Simulation summary

With r2SCAN+rVV10, we obtain for a surface Si atom (bonded to 3 Co, and to S of the adsorbate; 0.2 Å above the adsorbate-free surface's top heavy atom) beside adsorbed atomic S on clean CoSi<sub>2</sub>(111) surface with Si–Co–Si trilayer termination (θ = 0.91 nm⁻²) (remark: a bond of the surface opens) a shortest bond length Si-Co of 2.26 Å, a longest bond length Si-Co of 2.42 Å and a bond length Si-S (to the adsorbate) of 2.35 Å.